Ba3FeS5 in I4/mcm; r²SCAN+rVV10; formation energy: -1.79 eV atom⁻¹
La8Ni2Sb5 in I-4; r2SCAN meta-GGA; formation energy: -1.04 eV atom⁻¹